First-principles data

Crystal & Symmetry & Case & Theory & Remark & Result \\
\hline
cubic La2O3 & Ia-3 & interstitial F, with the pure elements as reservoirs & rev-vdW-DF2 with HSE06 band edges & a lower state may be missing; not checked against measurements & midgap formation energy -4.18 eV; stable charge state q at midgap E_F -1 e \\
Al/Ru-terminated RuAl(110) with adsorbed CH2CHCC & - & - & optB88-vdW//rev-vdW-DF2 & the same calculation in rev-vdW-DF2 missed its lab check & energy of formation from CH4(g) and H2(g) 4.33 eV \\
amorphous indium gallium zinc oxide with an atomic ratio of In:Ga:Zn = 2:1:2 & - & O atom (bonded to 2 In and 1 Zn; 2.73 Å from the defect) at an O vacancy holding two H (charge 0; as two H on metals; the missing O was bonded to 3 In and 1 Zn; nearest metals In at 2.0 Å, Zn at 2.1 Å, In at 2.2 Å, In at 2.3 Å and Zn at 3.6 Å) & r2SCAN & not checked against measurements; a learned potential made the glass; with the core hole its sign may differ & initial-state O 1s core-level binding energy shift relative to the O average in the defect-free film -0.35 eV; O 1s binding energy shift without final-state effects, relative to the same atom in the absence of the defect -0.05 eV \\
pre-reaction complex of the gas-phase ligand exchange TaH3Br2 + AlH3 → TaH4Br + AlH2Br & - & 2S+1 = 1 & ωB97M-V//ωB97X-D3(BJ) & not checked against measurements & H − H(separated reactants) at 298 K -148.9 kJ mol⁻¹ \\
a-Ga2O3 & - & Ga atom (neighbours O at 1.91, 1.91, 1.95, 1.96, 1.98 and 2.29 Å; nearest metal Ga at 2.88 Å; 2.48 Å from the defect) at interstitial H (charge +1; as a hydroxyl; nearest metals Ga at 2.4 Å, Ga at 2.5 Å, Ga at 2.5 Å, Ga at 2.6 Å and Ga at 3.0 Å) & LAK ΔSCF on r2SCAN geometries & not checked against measurements; a learned potential made the glass; without the cell's charged background, about 0.2 eV higher per unit of positive charge & Ga 2p chemical shift in binding energy, referenced to the average of all Ga sites in the defect-free film -0.18 eV \\
wurtzite zinc oxide & P63mc, #186 & Mg-Li pair (Mg_Zn–Li_Zn), charge 0, spin 1/2, about Cs symmetry, nucleus: O with 3 Zn at 2.01 to 2.02 Å, with the most spin & r2SCAN on HSE06 geometries & in a test radical the isotropic part was over 25% off the all-electron value & a_iso(¹⁷O) -38.3 MHz; ¹⁷O anisotropic HFCC A_aniso (A∥ = A_iso + 2A_aniso) -48.1 MHz \\
wurtzite aluminum nitride & - & C-B pair (C_N–B_Al), charge 0, spin 1/2, about C1 symmetry, nucleus: Al with 3 N at 1.87 to 1.88 Å and 1 C at 2.10 Å, 2.1 Å from the atom with the most spin & HSE06 & - & e²qQ/h of ²⁷Al 10.8 MHz; nuclear quadrupole coupling asymmetry η 0.10; net spin within the atom's Voronoi cell 0.088 electrons; s-orbital spin population in the atom's PAW sphere 0.008 electrons; site-projected net spin of p character (PAW sphere) 0.038 electrons; d contribution to the site's PAW-sphere spin magnetisation 0.013 electrons \\
layered hexagonal (held flat) GaN with Zn on 6.25% of the cation sites and W on 2.08% of the cation sites & - & stress-free, one quasi-random Ga44Zn3WN48 cell & PBEsol & not checked against measurements & cell length a 3.312 angstrom; cell length c 4.738 angstrom \\
Sb segregant at the Ti-terminated Mo(110)/TiN(111) coincidence interface & - & solute coverage 1 atom per 0.98 nm², 14:13 coincidence cell, 0.8° rotation, TiN strained 0.2% and -2.7% & r2SCAN & not checked against measurements; an idealized interface, with no sites tried inside the TiN & E_seg^FS, solute from a bulk substitutional site in Mo to the Mo fracture surface (negative = binding) -2.78 eV \\
HfO2/SiO2 on Si(110) & - & interstitial H (charge +1; 2.4 Å into the amorphous HfO2 from the SiO2/HfO2 interface nearest the channel's lower face; nearest its centre are H at 0.0 Å, O at 1.0 Å and O at 2.3 Å) in a stack & PBEsol on HSE06 geometries & atoms' shifts narrowly missed their lab check; one small model of the interface & defect-induced initial-state O 1s core-level shift for one atom 1.0 Å from the defect center 1.48 eV; defect-induced initial-state O 1s core-level shift for one atom 2.3 Å from the defect center 0.22 eV; defect-induced O 1s core-level binding energy shift (initial-state approximation, single atom at 2.4 Å from the defect centre, lower-valued of 2 groups there) 0.08 eV; defect-induced initial-state O 1s binding-energy shift for one atom 2.4 Å from the defect center (higher-valued of 2 site types at that distance) 0.16 eV; defect-induced initial-state O 1s core-level shift for one atom 2.5 Å from the defect center 0.07 eV; defect-induced initial-state Hf 4f core-level shift for one atom 2.6 Å from the defect center 0.31 eV \\
the third intermediate in the aqueous cleavage of the Si-O bond of Si-OH at a corner of the cage Si4O6, whose other corners bear H (a cluster model of SiO2) by water & - & 3 further explicit waters, in pure water, associative path; at this point: adduct & ωB97M-V/SMD//B3LYP-D4 & - & WBI of the Si–O bond to the leaving group 0.42; IAO charge on the central Si atom 1.87 e; IAO atomic charge on the departing O atom -0.71 e \\
Si(111), with one OH on each top Si atom & - & etch step (*Si)3Si(OH) + H2O(g) + H2O(g) → (*Si)2Si(OH)2 + *SiH + H2O(g) (H2O breaking the Si-Si back bond, with a second H2O as the proton's relay), 1.15 nm² cell & r2SCAN+rVV10 & not checked against measurements; a better way to the gas may need less & E_des of the gaseous product 0.81 eV \\
trigonal Cu2Al3 & P-3m1, #164 & O at a vacancy of Cu near Cu on Al's site, replacing one 1a Al atom & PBEsol + defect scattering theory & not checked against measurements & direction-averaged residual resistivity per atomic percent in the dilute limit 29.0 μΩ cm per at.% \\
adsorbed SiCl4 on Si-terminated NbSi2(10-12) carrying 5.2 pre-adsorbed I per nm² & - & supercell area of 1.53 nm² & rev-vdW-DF2 & - & Bader charge on the adsorbate (net) -0.04 e; ΔΦ_ads -0.07 eV; upper end of the adsorbate's harmonic vibrational spectrum 592 1/cm \\
ordered Hf0.5Zr0.5O2 & Pc, #7 & Sb on the Hf site (Sb_Hf), μ_tot(q = -2) = 1 μB, μ_tot(q = -3) = 0 μB, q = -3 in a metastable atomic configuration & HSE06 & one charge is never the lowest (negative U); the same atoms are lower as another defect; from an extrapolated curve; such barriers missed their lab check, and real ones can be far lower & electron capture barrier from Marcus theory (initial charge state -2) 0.08 eV \\
conversion of adsorbed Ir(CH2CHCH2)(CO)3 and adsorbed oxygen into adsorbed Ir(CH2CHCH2)(CO)2 and adsorbed CO2 on Ir(100) & - & - & harmonic transition-state theory on optB88-vdW//rev-vdW-DF2 & the same calculation in rev-vdW-DF2 missed its lab check on barriers; only an estimate, as no saddle converged & log10 of the forward rate constant in s⁻¹ at 200 °C, per site at unit coverages 0.0; log10 of the forward rate constant in s⁻¹ at 300 °C, per site at unit coverages 2.4; log10 of the forward rate constant in s⁻¹ at 400 °C, per site at unit coverages 4.0; log10 of the reverse rate coefficient in s⁻¹ per surface site at 300 °C, for unit coverages of the reacting species 7.1 \\